Calculated properties

VWSe4, nanosheet; LDA; calculated band gap 0.00 eV
trigonal In3GaTe2S2 [P3m1]; PBE+D3(BJ); calculated band gap 0.38 eV